Within PBE+D3(BJ), a (111) slab of NaTl-type LiZn (14.2 Å film) (remark: doubtful: the k-mesh, or the interpolation on it, may be too coarse) is found to have a density of states within about 0.2 eV of the Fermi level of 0.340 states/eV per atom.
Within rVV10, a (110) slab of rock-salt titanium(III) nitride (10.5 Å film) is found to have a density of states within about 0.2 eV of the Fermi level of 0.492 states/eV per atom.
A (11-20) slab of tantalum monophosphide in No. 187 (13.1 Å film) was studied in SCAN, where its density of states within about 0.2 eV of the Fermi level equals 0.347 states/eV per atom.
The (111) surface of NiSi2 in Fm-3m (6.2 Å film) was studied in DFT-PBEsol, where its density of states within about 0.2 eV of the Fermi level equals 0.443 states/eV per atom.